Calculated properties

## Rb2NaSbCl6 (No. 225)
r2SCAN+rVV10 results
nearest-neighbour Sb–Cl distance: 2.63 Å
nearest-neighbour Na–Cl distance: 2.66 Å
nearest-neighbour Rb–Cl distance: 3.74 Å

## Rb3VTe3Se (R3m)
r2SCAN+rVV10 results
nearest-neighbour V–Se distance: 2.24 Å
nearest-neighbour V–Te distance: 2.53 Å
nearest-neighbour Rb–Se distance: 3.30 Å

## Ti4Fe4Si7 (No. 139)
r²SCAN results
nearest-neighbour Fe–Si distance: 2.31 Å
NN Si–Si separation: 2.37 Å
nearest-neighbour Ti–Si distance: 2.60 Å

## Ca2MgWN4 (Pmn21)
r²SCAN results
nearest-neighbour W–N distance: 1.84 Å
nearest-neighbour Mg–N distance: 2.04 Å
nearest-neighbour Ca–N distance: 2.28 Å

## K2BiScSe4 (No. 10)
r2SCAN+rVV10 results
nearest-neighbour Sc–Se distance: 2.75 Å
nearest-neighbour Bi–Se distance: 2.92 Å
nearest-neighbour K–Se distance: 3.20 Å

## HgN3 (No. 14)
r2SCAN+rVV10 results
NN N–N separation: 1.15 Å
nearest-neighbour Hg–N distance: 2.18 Å

## Mn5Co (No. 12)
r²SCAN results
nearest-neighbour Mn–Co distance: 2.56 Å
NN Mn–Mn separation: 2.60 Å

## CaMg7 (No. 187)
r²SCAN results
NN Mg–Mg separation: 3.20 Å
nearest-neighbour Ca–Mg distance: 3.27 Å

## C11H10F3IN2O3S (No. 2)
r2SCAN+rVV10 results
nearest-neighbour C–H distance: 1.08 Å
nearest-neighbour C–F distance: 1.34 Å
nearest-neighbour C–N distance: 1.34 Å
nearest-neighbour O–S distance: 1.45 Å
nearest-neighbour N–I distance: 2.25 Å

## Na3FeRh2O6 (No. 12)
r2SCAN+U results
nearest-neighbour Fe–O distance: 2.06 Å
nearest-neighbour Rh–O distance: 2.07 Å
nearest-neighbour Na–O distance: 2.35 Å

## ordered Hf2In0.5Al0.5 (No. 12)
r²SCAN results
nearest-neighbour Hf–Al distance: 2.97 Å
nearest-neighbour Hf–In distance: 3.04 Å

## CaNi2AsN (No. 63)
r²SCAN results
nearest-neighbour Ni–N distance: 1.81 Å
nearest-neighbour Ni–As distance: 2.36 Å
nearest-neighbour Ca–N distance: 2.51 Å

## Cr5B6 (No. 65)
r²SCAN results
NN B–B separation: 1.71 Å
nearest-neighbour Cr–B distance: 2.14 Å

## LaNi4B (No. 191)
r²SCAN results
nearest-neighbour Ni–B distance: 2.04 Å
NN Ni–Ni separation: 2.51 Å
nearest-neighbour La–Ni distance: 2.91 Å

## Nb12SnSb3 (No. 47)
r²SCAN results
NN Nb–Nb separation: 2.62 Å
nearest-neighbour Nb–Sb distance: 2.95 Å
nearest-neighbour Nb–Sn distance: 2.96 Å

## Ba2IrGa7 (No. 115)
r²SCAN results
NN Ga–Ga separation: 2.56 Å
nearest-neighbour Ir–Ga distance: 2.56 Å
nearest-neighbour Ba–Ir distance: 3.44 Å